DFT results

Zn2SiO4-II; DFT-r2SCAN; low-frequency dielectric constant 8.9; vs expt.: Zn2SiO4 (willemite, R-3): static permittivity 6.6 (ceramic, microwave frequency)
BaYSe2F (P4/mmm), -2% biaxial strain in the (001) plane; DFT-HSE06; computed Eg^dir 2.738 eV